Calculated properties

h-BN (space group P63/mmc), Mn on B's site, in the growth that favours it most / r2SCAN+rVV10 with HSE06 band edges / defect formation energy at the valence band maximum (q = +2): 1.73 eV / defect formation energy at the valence band maximum (q = +1): 1.69 eV / defect formation energy at the valence band maximum (q = 0): 3.88 eV / defect formation energy at the valence band maximum (q = -1): 7.42 eV / defect formation energy at the valence band maximum (q = -2): 12.76 eV
gillespite-type CaCrSi4O10, (001) slab, a half layer of Ca termination above CrO4 / r2SCAN+U / empty surface state depth below E_C: 0.20 eV / mean tensile surface stress (τ_11 + τ_22)/2: -1.6 N/m
monoclinic Y3ONS2 (space group C2/m), C on the N site / r2SCAN with HSE06 band edges / emission linewidth at 300 K for hole capture by the -1 charge state: 0.44 eV
IrO2 (space group P42/mnm), dilute Cr solute / r²SCAN (remark: it replaces Ir; with a chemical potential of -0.65 eV for the replaced atom) / solution energy relative to the elemental solute: -4.45 eV
hexagonal Co2Ta9S6 (space group P-62m) / r²SCAN / minimum Ta–S interatomic distance: 2.41 angstrom / minimum Co–Ta interatomic distance: 2.48 angstrom
antiperovskite Sr3SnO (space group Pm-3m), La on Sr's site / HSE / donor level (+/0) above E_v: 0.16 eV / donor level (+/0) below E_c: 0.00 eV
LiGaBr4 (space group P21/c), (010) surface, ending in 2 Br (out of GaBr3) over GaBr (out of GaBr3), Br, Li, Li, Br and GaBr3 / r2SCAN+rVV10 / Δz of surface Br (positive away from the slab center): -0.05 angstrom
monoclinic dilithium peroxide (Li2O2) (space group C2/m), interstitial H atom, in equilibrium with the host's decomposition products / r2SCAN with HSE06 band edges (remark: further charges may be stable) / defect formation energy at the valence band maximum (q = +1): 1.00 eV / defect formation energy at the valence band maximum (q = 0): 0.89 eV / defect formation energy at the valence band maximum (q = -1): 3.10 eV